First-principles data

LaRh(010) (Cmcm)/LaAlO₃(110) (Pm-3m) interface | r2SCAN+rVV10 with HSE06 band edges (remark: this method failed a lab check: a barrier's change between two metals on one substrate) | n-type SBH 0.654 eV | p-type SBH 4.21 eV
NiAl(110) (Pm-3m)/ZnP₂(001) (P4₃2₁2) interface | r2SCAN+rVV10 with HSE06 band edges (remark: this method failed a lab check: a barrier's change between two metals on one substrate) | n-type SBH 0.983 eV | p-type SBH 1.14 eV
Mg(0001) (P6₃/mmc)/Li₂CeN₂(0001) (P-3m1) interface | r2SCAN+rVV10 with HSE06 band edges (remark: this method failed a lab check: a barrier's change between two metals on one substrate) | n-type SBH 1.13 eV | p-type SBH 1.55 eV
Au(111)/wurtzite-type BeO(10−10) stack | r2SCAN+rVV10 with HSE06 band edges | n-type SBH 5.77 eV